compound; space group; system; functional; result
Sr₃Pt₄Ga₇; No. 2; zinc-on-platinum substitution (Zn_Pt) (5-fold site), 1-in-8 replacement; DFT-r2SCAN; substitution energy 1.71 eV
Sc4ZrZn; P4/mmm; (110) surface, 4.5 Å film; HISS; density of states within about 0.2 eV of the Fermi level 0.761 states/eV per atom